First-principles data

Compound; Symmetry; System; Functional; Result
PtIrRu4W2; #5; Amm2 ordered phase; r²SCAN+D3(BJ)-ATM+SOC; density of states N(E) averaged over approximately EF ± 0.4 eV 0.519 states/eV per atom
Ge2Cd2SeTe3; P3m1; on the lattice of Ge2Zn2SeTe3; HSE06; calculated band gap 0.00 eV